First-principles data

rhombohedral Ag5Pd (#155); DFT (r2SCAN); electronic density of states near the Fermi level (within about 0.2 eV): 0.267 states/eV per atom
cubic HfZn3 (#221); SOGGA; electronic density of states near the Fermi level (within about 0.2 eV): 0.598 states/eV per atom; Fermi velocity averaged over the Fermi surface: 4.828 10⁵ m/s; shear modulus (VRH average): 51.83 GPa; polycrystalline Young's modulus (Hill): 135.7 GPa; elastic modulus C11: 150.4 GPa; elastic modulus C12: 103.1 GPa
tetragonal TiPdIrAu (#119); DFT (r2SCAN); electronic density of states near the Fermi level (within about 0.2 eV): 0.432 states/eV per atom; Fermi velocity averaged over the Fermi surface: 4.733 10⁵ m/s; free-carrier plasma energy averaged over all directions: 4.450 eV; in-plane Drude plasma frequency: 3.951 eV; intraband plasma frequency ωp (E ∥ c): 5.308 eV; ⟨ρλ⟩ (orientational average): 13.95 10⁻¹⁶ Ω m²
TiV2Si6 (C222); DFT (r2SCAN); electronic density of states near the Fermi level (within about 0.2 eV): 0.312 states/eV per atom
rhombohedral LaPd2Al (#166); DFT (r2SCAN); electronic density of states near the Fermi level (within about 0.2 eV): 0.556 states/eV per atom; Fermi velocity averaged over the Fermi surface: 5.398 10⁵ m/s
Au6LiAg (Cmmm); vdW-DF-cx; electronic density of states near the Fermi level (within about 0.2 eV): 0.275 states/eV per atom
tetragonal Ni2CuAl (#123); DFT (PBEsol); electronic density of states near the Fermi level (within about 0.2 eV): 0.261 states/eV per atom; shear modulus (VRH average): 87.82 GPa; polycrystalline Young's modulus (Hill): 227.8 GPa; elastic modulus C11: 272.1 GPa; elastic modulus C12: 123.3 GPa; elastic modulus C13: 165.0 GPa
rhombohedral PtAgCu3 (#160), with the lattice vectors of NiAgCu3; TASK; electronic density of states near the Fermi level (within about 0.2 eV): 0.278 states/eV per atom
marcasite-type RuN2, external pressure of 6 GPa; optB88-vdW; electronic density of states near the Fermi level (within about 0.2 eV): 0.415 states/eV per atom
NbZr2Zn3 (P4/mmm); WC; electronic density of states near the Fermi level (within about 0.2 eV): 0.690 states/eV per atom
Mn2CoGe (F-43m); DFT (r2SCAN) (remark: doubtful: the run may have ended in a false, metastable or unconverged electronic or spin state); electronic density of states near the Fermi level (within about 0.2 eV): 0.450 states/eV per atom; Fermi velocity averaged over the Fermi surface: 4.255 10⁵ m/s; spin polarization P close to the Fermi level: -17.54 %; highest spin magnetic moment among all atomic sites: 3.846 μ_B
monoclinic ZrGe (#8), external pressure of 3 GPa; DFT (r2SCAN); electronic density of states near the Fermi level (within about 0.2 eV): 0.451 states/eV per atom
tetragonal SrMgAg5 (#119); DFT (LDA); electronic density of states near the Fermi level (within about 0.2 eV): 0.388 states/eV per atom
hexagonal RhCu2 (#189); hybrid DFT (HSE06); electronic density of states near the Fermi level (within about 0.2 eV): 0.427 states/eV per atom; spin polarization P close to the Fermi level: -41.80 %; highest spin magnetic moment among all atomic sites: 0.815 μ_B
rhombohedral AuVS2 (#166); hybrid DFT (HSE06); electronic density of states near the Fermi level (within about 0.2 eV): 0.291 states/eV per atom; Fermi velocity averaged over the Fermi surface: 3.889 10⁵ m/s
cubic TaMn4Ru (#216), biaxially strained by +1% in the (111) plane; rVV10; electronic density of states near the Fermi level (within about 0.2 eV): 1.078 states/eV per atom; strain energy per atom: 3.521 meV atom⁻¹; direction-averaged in-plane stress σip (positive for tension): 4.617 GPa